First-principles data

- amorphous SiO2 surface with an OH density of 4.1 nm⁻², reaction [C11H19O2]* + Hf(NMe2)4 → NMe2* + [C11H19O2]Hf(NMe2)3* (Hf(NMe2)4 = tetrakis(dimethylamido)hafnium) at a full inhibitor layer of 2,2,6,6-tetramethyl-3,5-heptanedione (enol) (bound by Hthd + OH* → C11H19O2* + H2O; 1.4 per nm²), less one molecule per cell,, 1.45 nm² supercell, gas pressure 10 Pa: transition-state theory on r2SCAN+rVV10 (remark: not checked against measurements; from a constrained structure, not a true saddle; one patch of a glass that a learned potential made; the product can fall back, so it assumes a further step that takes 1 s; the slab has a lower form; with estimated vibrations) common logarithm of the net per-site reaction rate in s⁻¹ at 150 °C, competition from other reactions ignored -28.6, common logarithm of the net per-site reaction rate in s⁻¹ at 250 °C, competition from other reactions ignored -26.6, common logarithm of the net per-site reaction rate in s⁻¹ at 350 °C, competition from other reactions ignored -25.3